Zn$_{2}$Cu$_{4}$Y(101) surface (I4/mmm), film 7.8 angstroms in thickness; vdW-DF3-opt1 (remark: doubtful: it includes the strain energy of another functional's geometry); surface energy: 1.67 J/m2
Ge$_{3}$C, (11$\bar{2}$0)-oriented slab, roughly 7 Å in thickness, a {110} face of the cubic parent, outermost germanium substituted with silicon; optPBE-vdW; density of states within about 0.2 eV of the Fermi level: 0.424 states/eV per atom
Al$_{3}$Cu$_{2}$Pt$_{3}$ (P4mm), neutral vacant Al site (Va$_\text{Al}$) (next to 4 Al, 4 Cu and 4 Pt), calculated in a cell of 32 atoms; HSE06 hybrid DFT; density of states within about 0.4 eV of the Fermi level: 0.292 states/eV per atom
AlNi$_{2}$V(110) surface (P4/mmm), film 3.7 angstroms in thickness; PET-OMat-S (machine-learned potential); surface energy: 2.10 J/m2